As4 Be1 Ge2 Mg1 in I-42m was studied in r²SCAN, where its E_f equals -0.26 eV per atom.